defect complex of an oxygen vacancy and an added sulfur atom near the a-Al₂O₃/a-InGaZnO₄ heterointerface (depth in a-Al₂O₃ = 5.1 Å, relative to interface 1) was studied in HISS (remark: one site in one model; a nearby site is lower; a lower state of another sort isn't counted; a lower structure may be missing; the passivant doesn't stay bonded at the defect; the defect moves or rebonds away from this site; an unsure charge correction; not checked against measurements), where its detachment energy of sulfur as a free atom when the Fermi level lies at the valence band edge of amorphous InGaZnO₄ equals 9.68 eV. Within HISS, an O-vacancy–S complex near the interface of SiO₂ on the basal polar faces of 4H-SiC (depth 0.7 Å from interface 2 into amorphous SiO₂, 4H-SiC C face (0001̄)) (remark: one site in one model; the defect moves or rebonds away from this site; not checked against measurements) is found to have a binding energy Eb referenced to an isolated S atom, positive for a bound state, with the defect charge unchanged at -2 of 2.61 eV.